SiClI(ads) on Si-terminated WSi2(112), tetragonal phase / rev-vdW-DF2 / net Bader charge on the adsorbate -0.11 e / work function change on adsorption (one adsorbate per 1.24 nm²) 0.24 eV / highest harmonic wavenumber of the adsorbate 500 cm-1
HBr/Si(100)-(2×1)-H (one H bonded to each dimer atom), adsorbed without dissociation, 0.85/nm² / r2SCAN+rVV10 / net Bader charge on the adsorbate -0.02 e / vacuum level shift on adsorption 0.15 eV
HF(ads) on diamond(111) with one C–H bond per topmost C atom, adsorbed without dissociation, 1.14/nm² / r2SCAN+rVV10 / net Bader charge on the adsorbate -0.03 e / vacuum level shift on adsorption 0.75 eV
adsorption system BOC(CH3)(CHC(CH3)(O)) on rhodium (111) / rev-vdW-DF2 / net Bader charge on the adsorbate -0.19 e / work function change on adsorption (one adsorbate per 1.01 nm²) -0.66 eV / highest harmonic wavenumber of the adsorbate 3045 cm-1
AlMe3 adsorbed on hydroxylated MgO(111), with 13.1 bridging OH per nm², coverage 1.09 per nm², intact / r2SCAN+rVV10 / net Bader charge on the adsorbate 0.02 e / vacuum level shift on adsorption 1.96 eV
H2S adsorbed on bare bixbyite-structured Y2O3(111), adsorbed without dissociation, 0.52/nm² / r2SCAN+rVV10 (remark: at best metastable, as a reacted form is lower in r2SCAN+rVV10) / net Bader charge on the adsorbate -0.06 e / vacuum level shift on adsorption 0.35 eV
CH2C(C)C(CHC)CHCHCC(ads) on Ru(10-11) / rev-vdW-DF2 / net Bader charge on the adsorbate -1.89 e / work function change on adsorption (one adsorbate per 1.59 nm²) -0.61 eV / highest harmonic wavenumber of the adsorbate 3105 cm-1
Al/Ni-terminated NiAl(110) surface with adsorbed Ni(CH3N(CH3)CH2C(CH3)O) / rev-vdW-DF2 / net Bader charge on the adsorbate -0.77 e / work function change on adsorption (one adsorbate per 0.94 nm²) -1.42 eV / highest harmonic wavenumber of the adsorbate 3057 cm-1
AlEt3 adsorbed on amorphous SiO2 with 4.1 Si-CH3 per nm², coverage 0.69 per nm², intact / r2SCAN+rVV10 (remark: one small patch, and a learned potential made the glass; at best metastable, as a reacted form is lower in r2SCAN+rVV10) / net Bader charge on the adsorbate 0.02 e / vacuum level shift on adsorption 0.61 eV
NH adsorbate on γ-phase TiAl(110) with Al termination / rev-vdW-DF2 / net Bader charge on the adsorbate -1.52 e / work function change on adsorption (one adsorbate per 1.37 nm²) -0.17 eV / highest harmonic wavenumber of the adsorbate 3328 cm-1
CH3C(CH)N adsorbed on Si-terminated Mo3Si(110) / rev-vdW-DF2 / net Bader charge on the adsorbate -1.90 e / work function change on adsorption (one adsorbate per 1.35 nm²) -0.39 eV / highest harmonic wavenumber of the adsorbate 3055 cm-1
COH adsorbed on Hf/N-terminated HfN(100) / rev-vdW-DF2 (remark: the program warned about an electronic state) / net Bader charge on the adsorbate -0.62 e / work function change on adsorption (one adsorbate per 1.03 nm²) -0.04 eV / highest harmonic wavenumber of the adsorbate 3625 cm-1